{"formula": "FeB-type titanium monoboride", "case": "(001) facet, 9.1-Å-thick slab", "xc": "DFT-PBEsol", "work function [eV]": 3.7}
{"formula": "cubic Zn4TiSiO8", "sg": "#216", "xc": "CHGNet 0.3.0 (machine-learned potential)", "shear modulus (Hill average) [GPa]": 40.24, "Young's modulus (Hill average) [GPa]": 112.3, "elastic constant C11 [GPa]": 207.6, "elastic constant C12 [GPa]": 163.9, "elastic constant C44 [GPa]": 60.54, "highest zone-centre vibration of the computed cell [cm⁻¹]": 744.3}
{"formula": "tetragonal Co2NiSi6", "sg": "#139", "case": "(100) facet, 7.5-Å-thick slab", "xc": "DFT-PBE", "work function [eV]": 5.0}
{"formula": "β-tungsten diphosphide", "case": "(100) facet, 9.5-Å-thick slab", "xc": "DFT-PBEsol", "density of states within about 0.2 eV of the Fermi level [states/eV per atom]": 0.596}